As in Si(001) (strain +3.8%, Δμ_Ga = −0.9 eV) | r²SCAN | surface energy per unit area 1.39 J/m² | clearing chemical potential -0.462 eV | absolute chemical potential offset from the nearest phase boundary 0.44 eV | ΔE (segregation) -1.46 eV